Within DFT-PBEsol, the palladium indium selenide Pd₈In₂Se (P4/mmm, no. 123) is found to have a D(E) averaged from about 0.4 eV below to about 0.4 eV above EF of 0.357 states/eV per atom.

Within DFT (LDA), NbTaS₃Se (P3m1, no. 156) (remark: doubtful) is found to have a D(E) averaged from about 0.4 eV below to about 0.4 eV above EF of 0.660 states/eV per atom.

Within DFT-PBE, a palladium substitutional on cobalt in intermetallic YCoGa₅ (P4/mmm, no. 123) (site fraction 1/4) is found to have a D(E) averaged from about 0.4 eV below to about 0.4 eV above EF of 0.354 states/eV per atom.

Sb substituting for Bi in NiAs-type NiBi (P63/mmc) (6.25% Sb) was studied in DFT-PBEsol, where its D(E) averaged from about 0.4 eV below to about 0.4 eV above EF equals 0.614 states/eV per atom.

An yttrium substitutional on zirconium in D023 zirconium trialuminide (doped with 25% yttrium) was studied in TPSS, where its D(E) averaged from about 0.4 eV below to about 0.4 eV above EF equals 0.288 states/eV per atom.

Within DFT-PBE, neutral tungsten on the molybdenum site in MoWGe₂Si₂ (Cm, no. 8) (supercell of 36 atoms) is found to have a D(E) averaged from about 0.4 eV below to about 0.4 eV above EF of 0.196 states/eV per atom.

the tantalum molybdenum nitride TaMoN₂ (P6̄m2, no. 187) was studied in DFT-PBE, where its D(E) averaged from about 0.4 eV below to about 0.4 eV above EF equals 0.428 states/eV per atom.

Au substituting for Cu in CuAl5 (Cmmm) (1 in 6) was studied in DFT-PBE, where its D(E) averaged from about 0.4 eV below to about 0.4 eV above EF equals 0.351 states/eV per atom.

A silver substitutional on cobalt in cobalt nickel silicide CoNiSi₄ (R3̄m, no. 166) (site fraction 1/4) was studied in DFT-PBE, where its D(E) averaged from about 0.4 eV below to about 0.4 eV above EF equals 0.252 states/eV per atom.

ordered Ta₀.₅Nb₀.₅Co₃ (P4/mmm, no. 123) was studied in revPBE (remark: doubtful: the average over energy may be far from the value at the Fermi level itself, and can even change the other way), where its D(E) averaged from about 0.4 eV below to about 0.4 eV above EF equals 1.067 states/eV per atom.

A titanium substitutional on lutetium in lutetium cobalt manganese silicide LuCoMnSi₂ (I4̄m2, no. 119) (site fraction 1/5) was studied in DFT-PBE, where its D(E) averaged from about 0.4 eV below to about 0.4 eV above EF equals 0.780 states/eV per atom, its spin polarisation near the Fermi level equals -35.92 %, its net spin magnetic moment per cell equals 11.1 μB and its largest on-site spin moment equals 2.180 μB.

A substitutional platinum impurity in hcp cobalt (P6₃/mmc, no. 194) (doped with 2.78% platinum) was studied in DFT-PBEsol, where its D(E) averaged from about 0.4 eV below to about 0.4 eV above EF equals 0.966 states/eV per atom, its spin polarisation near the Fermi level equals -50.06 %, its net spin magnetic moment per cell equals 56.35 μB and its largest on-site spin moment equals 1.619 μB.

Within LAK, intermetallic RhCo₂NiAl₄ (P4/mmm, no. 123) is found to have a D(E) averaged from about 0.4 eV below to about 0.4 eV above EF of 0.322 states/eV per atom, a spin polarisation near the Fermi level of 8.26 % and a largest on-site spin moment of 0.918 μB.

A germanium substitutional on silicon in hexagonal pentatitanium trisilicide (site fraction 1/12) was studied in DFT-PBEsol, where its D(E) averaged from about 0.4 eV below to about 0.4 eV above EF equals 0.690 states/eV per atom.

Within DFT (r2SCAN), neutral rhodium on the ruthenium site in intermetallic RuRhAl₂ (P4/mmm, no. 123) (supercell of 32 atoms) (remark: doubtful) is found to have a D(E) averaged from about 0.4 eV below to about 0.4 eV above EF of 0.301 states/eV per atom.

Mo₂WTaGe₄Si₄ (Imm2, no. 44) was studied in DFT (r2SCAN), where its D(E) averaged from about 0.4 eV below to about 0.4 eV above EF equals 0.272 states/eV per atom.